Calculated properties

compound & space group & theory & elastic constant (C44) [GPa] & elastic constant (C55) [GPa] & elastic constant (C66) [GPa] \\
\hline
AlZnV$_6$ & Amm2 & r2SCAN & 86.2 & 49.6 & 73.4 \\
Cu$_3$SbSe$_4$ & Pmn2$_1$ & r2SCAN & 20.1 & 20.1 & 23.1 \\